Computed values

Task: estimate the HSE06 result for the point defect Ge_In in CrVO4-type InPO₄ (Cmcm) (sublattice concentration 1/6).
Answer: substitution energy 2.81 eV

Task: estimate the LDA result for the (110) surface plane of YAg₂Al (Fm-3m) (7.1-Å-thick slab).
Answer: average DOS within approximately ±0.2 eV of the Fermi level 0.614 states/eV per atom

Task: estimate the PET-OMat-S (machine-learned potential) result for SrNi₄P₂ (P4₂/mnm).
Answer: bulk modulus K 132 GPa

Q: What does SevenNet-0 (machine-learned potential) give for CeRh₂Ge₂ (I4/mmm)?
A: The enthalpy of formation is -0.88 eV atom⁻¹.

Q: What does r2SCAN give for the point defect Sb_Ge in Fe₁₃Ge₃ (Pm-3m) (sublattice concentration 1/6)?
A: The lattice parameter along the a axis is 5.803 Å, the average bond length at the dopant site (8 nearest neighbors) is 2.593 Å and the relative change in mean atomic volume is 1.796 %.

Task: estimate the HSE06 result for the (100) surface plane of Cd₂HgS₂Se (Cmc2₁) (6.3-Å-thick slab).
Answer: average nearest-neighbor distance 2.502 Å, slab thickness between the outermost nuclei 4.514 Å and minimum distance between any two atoms 2.458 Å

Task: estimate the GAM result for Ba₄Mg₄AsP₃O₂ (Amm2).
Answer: calculated energy band gap 0.44 eV

Task: estimate the PBEsol result for the neutral point defect Zr_Ag in ZrAgCu (P-6m2) (cell size N_atoms = 36).
Answer: average DOS within approximately ±0.4 eV of the Fermi level 0.690 states/eV per atom

Q: What does r2SCAN give for the (100) surface of W7Mo5 (C2/m) (20.0 Å film)?
A: The average nearest-neighbor distance is 2.702 Å, the slab thickness between the outermost nuclei is 17.74 Å and the minimum distance between any two atoms is 2.655 Å.

Task: estimate the r2SCAN result for the neutral point defect Va_Hf (site 3 of 3) in Hf₅Ru₆Sn (Immm) (cell size N_atoms = 24).
Answer: average DOS within approximately ±0.4 eV of the Fermi level 0.499 states/eV per atom

Q: What does r2SCAN give for the point defect Cd_Cu in Ag₂CuAsO₄ (P1) (12.5% Cd doping)?
A: The calculated max. energy gap near E_F is 0.245 eV and the calculated energy gap between occupied and unoccupied states is 0.000 eV.

Task: estimate the HISS result for the (10-10) surface of Y6AlTe2 (P-62m) (21.3 Å film) (remark: doubtful: it includes the strain energy of another functional's geometry).
Answer: specific surface energy 0.63 J m⁻²

Task: estimate the PBEsol result for CsPdO₆I (P312).
Answer: min. optical phonon freq. at Γ (imag. as negative) 51.91 cm^-1

Task: estimate the vdW-DF3-opt1 result for the (010) surface of Pb4SnSSe4 (C2/m) (8.5 Å film).
Answer: EA 3.76 eV

Q: What does SevenNet-0+D3(BJ) (machine-learned potential) give for the point defect Si_As in In₆P₄AsSb (P3m1) (sublattice concentration 1/4)?
A: The substitution energy is 0.93 eV.

Task: estimate the optB88-vdW result for the point defect W_Ti (13-fold site) in ZrTi₃Ru₂ (P4/mmm) (sublattice concentration 1/12) (remark: doubtful: it includes the strain energy of another functional's geometry).
Answer: substitution energy 0.93 eV